compound; symmetry; case; method; result
PbSiGe2; Pmm2; on the lattice of SnSiGe2; MACE-MPA-0 (machine-learned potential); bulk modulus 72 GPa
rubidium silver copper telluride (Rb₂AgCuTe₂); P-6m2; -; HSE06; "computed smallest direct gap 1.259 eV; hole mass (harmonic mean over directions) 0.227 m_e"